Q: What does ωB97M-V/SMD//B3LYP-D4 with 12 explicit outer waters give for aqueous [WO(C2O4)3]²⁻ (pentagonal bipyramidal, singlet, ligand bound by 6 carboxyl O; ligand, in any protonation state: oxalate)?
A: The total outer-water charge (IAO) is -0.27 e.

Task: estimate the rev-vdW-DF2 result for the Al[N(CH3)2]2 adsorbate on the Al-terminated NiAl(100) slab.
Answer: ΔΦ_ads at an area of 1.0 nm² per adsorbate -1.00 eV and maximum harmonic vibrational wavenumber of the adsorbate 2999 cm⁻¹

Q: What does RPBE on rescaled r2SCAN geometries give for the substitutional Mo-Mo pair on Cu sites in Cu (space group Fm-3m) (periodic simulation cell of 108 sites) (remark: not checked against measurements; the interaction reaches far, so further shells and periodic images may matter; only an order of magnitude, with no vibrational entropy)?
A: The log10 of the equilibrium association constant K = [XY]/([X][Y]) in dilute solution at 100 °C (pair and free-solute concentrations per host atom) is 16.5 and the log10 of the equilibrium association constant K = [XY]/([X][Y]) in dilute solution at 400 °C (pair and free-solute concentrations per host atom) is 9.5.

Q: What does harmonic transition-state theory on optB88-vdW//rev-vdW-DF2 give for the elementary step RhCl(CO)* → RhCl* + CO* on Rh(211) at an O precoverage of 15.0 nm⁻² (surface cell area 1.07 nm²) (remark: the same calculation in rev-vdW-DF2 missed its lab check on clean surfaces' barriers; the surface itself rearranges; the layer rearranges into a higher form than its reference, and a lower one may exist; an adsorbed state may be short-lived; the search may have missed a lower arrangement of the layer)?
A: The log10 of the backward rate constant in site⁻¹ s⁻¹ at 300 °C and unit coverages is 2.1.

Q: What does r²SCAN give for 4H-SiC (P63mc) at a substitutional Mg doping level of 7.6×10²⁰/cm³ (1.56% of C lattice sites) (dopants neutral and periodically repeated, site with 4 Si nearest neighbours (hexagonal), cell held at the undoped r2SCAN lattice, Wyckoff site symmetry m, SOC off) (remark: not checked against measurements; another form is close in energy, and other methods may prefer it)?
A: The net magnetic moment per dopant is 2 μ_B, the local magnetic moment of Mg is 0.09 μ_B and the spin moment on the atoms adjacent to Mg is 0.53 μ_B.

Q: What does DD-PBE0 on HSE06 geometries give for a Co-for-Mg substitution in rocksalt MgO (charge 0, spin 3/2, about D2h symmetry, nucleus: Co with 6 O at 2.12 to 2.13 Å, part of the defect and with the most spin) (remark: not checked against measurements)?
A: The e²Qq/h (⁵⁹Co) is -114 MHz.

Q: What does HSE06 give for the B–Al complex (B(Si)–Al(Si)) in zincblende SiC (3C polytype, charge -1, spin 1/2, about Cs symmetry, nucleus: Al with 4 C at 1.96 to 2.12 Å, part of the defect, 2.12 Å from the atom with the most spin) (remark: the isotropic part lacks core polarization)?
A: The isotropic ²⁷Al HFCC is -17.1 MHz and the ²⁷Al dipolar hyperfine coupling b (A∥ = a_iso + 2b) is 15.1 MHz.

Task: estimate the r2SCAN+rVV10 result for (Ba, Hf) co-substituted perovskite SrTiO3 (4 Ba on Sr sites and 4 Hf on Ti sites per 8 formula units) (single quasirandom supercell relaxed to zero stress, Cc, pseudocubic axes ordered a ≤ b ≤ c) (remark: not checked against measurements; omits the quantum motion that keeps real SrTiO3 non-polar; includes local shifts around the defects).
Answer: mean Ti polar displacement along the a axis 0.067 Å, mean polar off-centring of titanium along the b axis 0.095 Å, average polar shift of Ti in the c direction 0.095 Å and ionic polarization calculated from formal charges 12.3 μC cm⁻²

Q: What does rev-vdW-DF2 give for the bond-breaking step CFO* → CF* + O* on oxygen-precovered ruthenium (0001), 9.8 O nm⁻² (surface cell area 1.02 nm²) (remark: not checked against measurements)?
A: The ΔE_rxn (species adsorbed separately) is 0.09 eV.

Q: What does PBEsol give for Mo3Si (space group Pm-3n) (Cr3Si-type structure, in tension along [111], other stresses relaxed) (remark: the same calculation in r2SCAN missed its lab check)?
A: The theoretical tensile strength, taken at the first true-stress peak is 31.8 GPa.

Q: What does r²SCAN give for C on O's site next to interstitial Cu in alpha-quartz SiO2 (space group P3221) (net spin 1 μB at charge +2 and 2 μB at charge +1) (remark: may be a broken-symmetry spin state; the spin is unsure; this method missed its lab check)?
A: The (2+/+) CTL above the VBM is 0.29 eV and the (2+/+) CTL below the CBM is 6.31 eV.

Q: What does PBEsol on HSE06 geometries give for the Al–Al complex (Al(Si)–Al(Si)) in beta-Si3N4 (charge -1, spin 1/2, about Cs symmetry, nucleus: Si with 4 N at 1.69 to 1.75 Å, 4.32 Å from the atom with the most spin, mean of 2 alike)?
A: The spin density integrated over the atom's Voronoi cell is 0.000 electrons.

Q: What does PBE0-D3(BJ)//ωB97X-D3(BJ) give for an intermediate of the gas-phase reaction Mo(N(CH3)2)4 + cyclo[NHSiH2NHSiH2] → Mo(NHSiH2NHSiH2N(CH3)2)(N(CH3)2)3 (singlet, with both the old and the new bonds; second reactant: a molecular model of a silazane ring of two Si; surface modeled: silicon nitride) (remark: not checked against measurements; a structure keeps a stray imaginary mode)?
A: The enthalpy change from the free reactants at 298 K is -40.3 kJ/mol.

Task: estimate the B2GP-PLYP-D3(BJ)//ωB97X-D3(BJ) result for the gas-phase dissociation Cr(CO)4(PMe3) → Cr(CO)3(PMe3) + CO (remark: not checked against measurements).
Answer: D_0 1.94 eV

Task: estimate the rev-vdW-DF2 result for CH3 adsorbed on Si-terminated IrSi(011) (axes b < a < c) precovered with 5.1 F per nm² (1.57 nm² cell).
Answer: d_min(C–Ir), adsorbate C to surface Ir 2.18 Å and maximum C–H bond distance in the adsorbate 1.10 Å

Q: What does r²SCAN give for a suspended (110)-oriented film, 1.14 nm in thickness, of WSi2 (space group I4/mmm) (5 atomic layers thick, top surface covered by an ordered chlorine overlayer at 5.6 atoms nm⁻²)?
A: The perpendicular offset Δz of Cl above the highest-lying atom of the film is 2.37 Å and the shortest Cl–W adsorbate–substrate distance is 2.37 Å.